## α-Al2O3 [R-3c], Cu on Al's site, net spin 1 μB at charge -1 and 0 μB at charge -2
DD-r2SCAN results
remark: such values missed their lab check
classical (Franck-Condon) emission energy for radiative electron capture at charge -1: 2.08 eV
vertical absorption energy for exciting an electron from the defect at charge -2 to the conduction band: 5.32 eV
vertical emission energy for radiative capture of a hole by the defect in charge state -2: 4.83 eV
E_abs for hole photoemission to the valence band from q = -1 (vertical): 8.07 eV

## monoclinic zirconium oxide [P2_1/c, #14], substitutional N impurity at the O site, O site with 3 Zr ligands, mean bond length 2.09 Å, net spin moment 1 μB when the charge is +2 and 0 μB when it is +1, metastable geometry at charge +1
HSE06 results
remark: it has rearranged away from the named sites; one charge is never the lowest (negative U); such energies were too low in their lab check
classical (Franck-Condon) emission energy for radiative electron capture at charge +2: 1.82 eV
vertical absorption energy for exciting an electron from the defect at charge +1 to the conduction band: 4.84 eV

## beta-gallia, Be–vacancy complex (Be_{Ga}–V_{O}), CN(Ga site) = 6 O at 2.00 Å on average, CN(O site) = 3 Ga at 1.87 Å on average, total moment 1 μ_B in the 0 charge state and 0 μ_B in the -1 charge state, using the metastable structure of the 0 charge state
HISS results
remark: one charge is never the lowest (negative U); the host also self-traps holes; such values missed their lab check
vertical emission energy for radiative capture of a hole by the defect in charge state -1: 1.60 eV
E_abs for hole photoemission to the valence band from q = 0 (vertical): 4.64 eV

## hafnium zirconate [Pc, #7], substitutional Sb impurity at the Hf site, total spin moment of 0 μB in the +1 charge state and 1 μB in the 0 charge state
HISS results
remark: one charge is never the lowest (negative U); such values missed their lab check
classical (Franck-Condon) emission energy for radiative electron capture at charge +1: 0.36 eV
vertical absorption energy for exciting an electron from the defect at charge 0 to the conduction band: 3.87 eV

## wurtzite beryllium monoxide [P6_3mc, #186], substitutional Li impurity at the Be site, total spin moment of 2 μB in the +1 charge state and 1 μB in the 0 charge state
HISS results
remark: such values missed their lab check
classical (Franck-Condon) emission energy for radiative electron capture at charge +1: 8.67 eV
E_abs for hole photoemission to the valence band from q = +1 (vertical): 2.17 eV

## zinc-blende gallium monoarsenide [F-43m, #216], substitutional Ta impurity at the Ga site, total spin moment of 0 μB in the +2 charge state and 1 μB in the +1 charge state
HISS results
remark: such values missed their lab check
classical (Franck-Condon) emission energy for radiative electron capture at charge +2: 1.44 eV
E_abs for hole photoemission to the valence band from q = +2 (vertical): 0.27 eV

## beta-trisilicon tetranitride, Hf–vacancy complex (Hf_{Si}–V_{N}), N site with 3 Si ligands, mean bond length 1.73 Å, net spin moment 0 μB when the charge is +3 and 1 μB when it is +2, metastable geometry at charge +2
r2SCAN results
remark: one charge is never the lowest (negative U); one charge would lose its carrier to a band; such energies were too low in their lab check
classical (Franck-Condon) emission energy for radiative electron capture at charge +3: 3.40 eV
E_abs for hole photoemission to the valence band from q = +3 (vertical): 1.59 eV

## diamond cubic Si [Fd-3m], Ge on Si's site next to interstitial Si, net spin 1 μB at charge +1 and 0 μB at charge 0, in a metastable form at charge +1
DD-r2SCAN results
remark: it has rearranged away from the named sites; one charge is never the lowest (negative U); such values missed their lab check
classical (Franck-Condon) emission energy for radiative electron capture at charge +1: 0.49 eV
vertical absorption energy for exciting an electron from the defect at charge 0 to the conduction band: 1.08 eV
vertical emission energy for radiative capture of a hole by the defect in charge state 0: 0.07 eV
E_abs for hole photoemission to the valence band from q = +1 (vertical): 0.66 eV

## cubic indium monophosphide [F-43m, #216], substitutional Cr impurity at the In site, total spin moment of 3 μB in the 0 charge state and 4 μB in the -1 charge state
HSE06 results
remark: such energies were too low in their lab check
classical (Franck-Condon) emission energy for radiative electron capture at charge 0: 0.37 eV
vertical absorption energy for exciting an electron from the defect at charge -1 to the conduction band: 0.76 eV
vertical emission energy for radiative capture of a hole by the defect in charge state -1: 0.59 eV
E_abs for hole photoemission to the valence band from q = 0 (vertical): 0.98 eV

## 3C-SiC [F-43m], Fe on Si's site, net spin 4 μB at charge 0 and 5 μB at charge -1
r2SCAN results
remark: such energies were too low in their lab check
classical (Franck-Condon) emission energy for radiative electron capture at charge 0: 0.50 eV
vertical absorption energy for exciting an electron from the defect at charge -1 to the conduction band: 1.06 eV
vertical emission energy for radiative capture of a hole by the defect in charge state -1: 0.66 eV
E_abs for hole photoemission to the valence band from q = 0 (vertical): 1.22 eV

## zinc-blende ZnS, H interstitial, total spin moment of 1 μB in the 0 charge state and 0 μB in the -1 charge state
HISS results
remark: one charge is never the lowest (negative U); such values missed their lab check
classical (Franck-Condon) emission energy for radiative electron capture at charge 0: 0.83 eV
vertical absorption energy for exciting an electron from the defect at charge -1 to the conduction band: 3.01 eV
vertical emission energy for radiative capture of a hole by the defect in charge state -1: 0.91 eV
E_abs for hole photoemission to the valence band from q = 0 (vertical): 3.09 eV

## rutile SnO2 [P42/mnm], Fe on Sn's site, net spin 4 μB at charge 0 and 5 μB at charge -1
HSE06 results
remark: such energies were too low in their lab check
classical (Franck-Condon) emission energy for radiative electron capture at charge 0: 0.88 eV
vertical absorption energy for exciting an electron from the defect at charge -1 to the conduction band: 2.76 eV
vertical emission energy for radiative capture of a hole by the defect in charge state -1: 0.10 eV
E_abs for hole photoemission to the valence band from q = 0 (vertical): 1.98 eV

## monoclinic indium gallium zinc oxide [P2/m, #10], Mg–F complex (Mg_{Zn}–F_{i}), ordered cations, spin moment of 2 μB in the +1 charge state and 1 μB in the 0 charge state, with the 0 state in a metastable geometry
HISS results
remark: the same atoms are lower as another defect; the spin is unsure; such values missed their lab check
classical (Franck-Condon) emission energy for radiative electron capture at charge +1: 1.68 eV
E_abs for hole photoemission to the valence band from q = +1 (vertical): 2.36 eV

## wurtzite gallium mononitride [P6_3mc, #186], Ca–Mn complex (Ca_{Ga}–Mn_{Ga}), total spin moment of 3 μB in the 0 charge state and 4 μB in the -1 charge state
DD-r2SCAN results
remark: such values missed their lab check
classical (Franck-Condon) emission energy for radiative electron capture at charge 0: 1.48 eV
vertical absorption energy for exciting an electron from the defect at charge -1 to the conduction band: 2.80 eV
vertical emission energy for radiative capture of a hole by the defect in charge state -1: 0.89 eV
E_abs for hole photoemission to the valence band from q = 0 (vertical): 2.21 eV

## tetragonal hafnium(IV) silicate [I4_1/amd, #141], substitutional Co impurity at the Hf site, total spin moment of 4 μB in the -1 charge state and 3 μB in the -2 charge state
DD-r2SCAN results
remark: such values missed their lab check
classical (Franck-Condon) emission energy for radiative electron capture at charge -1: 4.43 eV
vertical absorption energy for exciting an electron from the defect at charge -2 to the conduction band: 6.56 eV
vertical emission energy for radiative capture of a hole by the defect in charge state -2: 2.03 eV
E_abs for hole photoemission to the valence band from q = -1 (vertical): 4.15 eV

## quartz (silicon(IV) oxide) [P3_221, #154], C–H complex (C_{Si}–H_{i}), spin-polarized, total moment 0 μB at charge state +1 and 1 μB at charge state 0, not the lowest-energy structure but a metastable one at charge state +1
DD-r2SCAN results
remark: it has rearranged away from the named sites; one charge is never the lowest (negative U); such values missed their lab check
classical (Franck-Condon) emission energy for radiative electron capture at charge +1: 1.86 eV
vertical absorption energy for exciting an electron from the defect at charge 0 to the conduction band: 7.04 eV
vertical emission energy for radiative capture of a hole by the defect in charge state 0: 3.54 eV
E_abs for hole photoemission to the valence band from q = +1 (vertical): 8.72 eV